Formula & Symmetry & System & Method & Remark & Result \\
\hline
freestanding HfO2 membrane with (111) faces and 2 cation layers, derived from the polar oIII polymorph (Pca2_1) & - & polar axis: c, adsorbed H2O: 4 per face, cell area: 45 Å² & LDA on r²SCAN+rVV10 geometries & not checked against measurements; some molecules are loosely bound and turn easily; sensitive to the arrangement of H & vacuum level (VL) offset of the +P face with respect to the −P face -0.28 eV \\
SiHF2 adsorbed on the Mo (110) facet & - & - & RPBE//rev-vdW-DF2 & the same calculation in rev-vdW-DF2 missed its lab check & formation energy relative to HF(g), SiH4(g) and H2(g) -3.30 eV \\
bare Ru(0001) surface & - & reaction HfCp(NMe2)3 → Hf(C5H5)(NMe2)2* + NMe2* (HfCp(NMe2)3 = (cyclopentadienyl)tris(dimethylamido)hafnium) at a full inhibitor layer of ethanol (bound by EtOH → C2H5O* + ½ H2; 5.7 per nm²), less one molecule per cell,, 1.57 nm² supercell, gas pressure 10 Pa & transition-state theory on optB88-vdW//r²SCAN+rVV10 & not checked against measurements; a product has no bond to the surface, and might desorb; an unconfirmed saddle; the inhibitors move aside, over an unknown barrier; with estimated vibrations & common logarithm of the net per-site reaction rate in s⁻¹ at 150 °C, competition from other reactions ignored -13.5; common logarithm of the net per-site reaction rate in s⁻¹ at 250 °C, competition from other reactions ignored -12.2; common logarithm of the net per-site reaction rate in s⁻¹ at 350 °C, competition from other reactions ignored -11.4 \\
MgHg2 & I4/mmm & r2SCAN structure & HSE06 + Boltzmann transport with a constant relaxation time & the same calculation in r2SCAN missed its lab check on Hall coefficients for a constant mean free path; a component's sign depends on the scattering that is assumed & weak-field ordinary Hall coefficient at 295 K with the magnetic field along the a axis -0.788 ×10⁻¹⁰ m³/C; ordinary Hall resistivity per unit field ρH/B at 295 K for weak B along c (negative for electron-like conduction) -2.58 ×10⁻¹⁰ m³/C; low-field ordinary Hall constant at 295 K, averaged over field directions (positive if hole-like) -1.39 ×10⁻¹⁰ m³/C \\
interstitial vanadium inside the layer in free-standing monolayer 2H-WSe2 & - & - & HSE06 & the same atoms are lower as another defect; not checked against measurements & binding energy of the free neutral atom to the sheet (positive if bound) 0.47 eV \\
OSG (SiCOH) with one methyl group per three Si atoms (modeled as Si30C10O55H30) & - & one He atom, deepest energy well in a single cell, centered 2.98 Å from the closest atom of the undisturbed matrix, with a closest contact of 2.99 Å between He and O & r²SCAN+rVV10 & not checked against measurements; the glass is a bond-switching model & solution energy (relative to the free gas, negative if bound) -0.04 eV; zero-point energy correction to the solution energy 0.02 eV \\
gaseous Ru(Me-amd)(CO)⁻ & - & triplet, anion of: carbonyl(N,N'-dimethylacetamidinato)ruthenium & r²SCAN-D4//ωB97X-D3(BJ) & the singlet is spin-contaminated, so the true gap may differ much & electronic energy of the singlet state with respect to the triplet state 0.14 eV \\
(111) surface of silicon with one H atop every top-layer Si atom & - & etch step (*Si)3SiBr + Br(g) → (*Si)2SiBr2 + *Si• (Br• breaking the Si-Si back bond), surface unit cell of 1.15 nm² & rev-vdW-DF2//r²SCAN+rVV10 & not checked against measurements; its electronic state is in doubt; without the halogen atom's spin-orbit coupling & reaction energy relative to the separated reactants -0.50 eV \\
gas-phase reaction SiF3(NHiPr) → SiF3 + NHiPr & - & - & ωB97M-V//PBE0-D3(BJ) & not checked against measurements & ΔH_diss(298 K) of the bond 478.9 kJ mol⁻¹; G(products) − G(reactants) at 298 K and 1 bar 425 kJ mol⁻¹; G(products) − G(reactants) at 500 K and 1 bar 386 kJ mol⁻¹; G(products) − G(reactants) at 700 K and 1 bar 347 kJ mol⁻¹ \\
SiO2(101) surface (α-cristobalite) bearing 4.9 OH/nm² as single silanols & - & reaction O-SiMe2(NMe2)* + O3 → O-SiMe2(NMeCH2-OOOH)* (oxidant's insertion; following O-H* + SiMe2(NMe2)2 → O-SiMe2(NMe2)* + HNMe2; the grafted Si is bonded to one O of the surface), surface cell area 1.63 nm² & HSE06-D3(BJ)//r²SCAN+rVV10 & not checked against measurements; the surface has already gained unpaired spins & binding energy before reaction (negative if bound) -0.05 eV \\
monoclinic C2ClLa2 & C2/c & crystal structure from r²SCAN, cell edges b, c, a in order of increasing length & r²SCAN & - & resistivity × mean free path (constant MFP, based on direction-averaged conductivity) 38.6 ×10⁻¹⁶ Ω m² \\
a free-standing (111) film of 5 cation layers cut from polar orthorhombic (Pca21) Hf0.5Zr0.5O2 & - & polar axis c, Hf and Zr in alternate planes, with 1 × (O replaced by N on the positive face and O replaced by F on the negative face) per 45 Å² cell & r²SCAN+rVV10 & not checked against measurements & Δd_1,2/d_bulk (cation layers counted from the positive-polarization face) -1.0 %; Δd_2,3/d_bulk (cation layers counted from the positive-polarization face) 0.1 %; Δd_3,4/d_bulk (cation layers counted from the positive-polarization face) 0.2 %; Δd_4,5/d_bulk (cation layers counted from the positive-polarization face) -0.4 % \\